- W₃Te₄ in P6₃/m, No. 176: PET-OMat-S (machine-learned potential) lowest q = 0 optical phonon frequency ν_opt (minus sign if imaginary) 49.63 cm^-1
- Rb₂MgZnF₆ in Fm3̄m, No. 225: DSH theoretical minimum direct band gap 11.94 eV
- ZrSi₂C₃ in Imm2, No. 44: PBEsol V/N 12 Å^3/atom
- CaIrB in P6̄m2, No. 187: PBEsol formation energy per atom -0.5 eV atom⁻¹
- Mg3Zr2TiN6 in C2/m: r²SCAN+SOC formation energy per atom -1.6 eV atom⁻¹
- AlPbO3 in P-31m: PBEsol G_Hill 32.90 GPa, aggregate Young's modulus Y (VRH) 86.70 GPa, elastic constant C11 191.1 GPa, elastic constant C12 60.03 GPa, elastic constant C13 33.23 GPa
- PbGeSi₃ in R3m, No. 160, same cell size and shape as SnGeSi₃: r2SCAN near-Fermi-level density of states (DOS, window half-width ≈ 0.2 eV) 0.108 states/eV per atom
- Mg3Nb2O8 in R-3m: TASK (remark: doubtful) direction-averaged hole mass mh (harmonic mean) 2.541 m_0
- BaRh2AsP in I4mm: PBEsol formation energy per atom -0.9 eV atom⁻¹
- LaMn₂Ga₂ in I4/mmm, No. 139: PBEsol (remark: not the ground state; without LO-TO splitting) highest Γ-point phonon frequency 246 cm^-1
- LuWN₃ in Pm, No. 6: EV93 electron effective mass m* 0.31 m_0
- Y₂O₂Se in P3̄m1, No. 164, (0001) in-plane biaxial strain of +2.4%: HSE06 theoretical electronic band gap 3.4 eV
- NaGeSb in P6₃mc, No. 186: HSE06 formation energy per atom -0.2 eV atom⁻¹
- Cu2GeSTe2 in Imm2, +3% uniaxial strain along [001]: PET-OMat-S (machine-learned potential) V/N 25 Å^3/atom
- LaGdGa₂Al₆ in Amm2, No. 38: r2SCAN magnetic moment 0.7 μ_B/atom
- Mg4S5O3 in R3: PBEsol mean clamped-ion dielectric constant 5.825, zero-frequency electronic refractive index (directional average) 2.413, birefringence (ne − no) 0.183